Computed values

Within transition-state theory on HSE06-D3(BJ)//r2SCAN+rVV10, the reaction Cl* + H* → HCl(g) (recombinative desorption) at facing atoms of two dimer rows (Ge-Cl and Sn-H) on otherwise clean Ge(001)-2×1 (2.56 nm² cell) (remark: r2SCAN+rVV10 missed its lab check on barriers; the products lie above the transition state) is found to have a log10 of the rate coefficient for crossing the barrier, in s⁻¹, at 300 °C of 3.8, a log10 of the rate coefficient for crossing the barrier, in s⁻¹, at 400 °C of 5.2 and a log10 of the rate coefficient for crossing the barrier, in s⁻¹, at 500 °C of 6.2.

Within DD-r2SCAN, the Ta_Hf-Al_Hf complex in ferroelectric orthorhombic HfO2 (most stable configuration of each charge state) (remark: the supercell may bias an open shell's anisotropy; not checked against measurements) is found to have a dΔE_f/dε for (001) in-plane biaxial strain (positive in tension), q = +1, εF = 0 at the VBM of 125 meV/% and a formation energy strain slope, uniaxial tension ∥ [100], q = +1, EF − E_VBM = 0 of -8 meV/%.

Within r²SCAN, N-decorated O vacancy near the interface of amorphous HfO2 on amorphous In2O3 (distance from interface 1 into the amorphous HfO2: 0.0 Å) (remark: one site in one model; shallow levels aren't counted; the defect moves or rebonds away from this site; includes a wider rearrangement of the stack; a more oxidized form may be more stable; its depth differs with its charge) is found to have a preferred charge state for a Fermi level at the valence band top of amorphous In2O3 of 5 e.

The Zr_Si-Zr_Si complex in low quartz (SiO2) (charge -1, spin 1/2, about C1 symmetry, nucleus: O with 2 Si at 1.61 to 1.62 Å, 3.58 Å from the atom with the most spin) was studied in HSE06 (remark: a lower, rearranged state exists), where its PAW-sphere p spin population of the atom equals 0.003 electrons.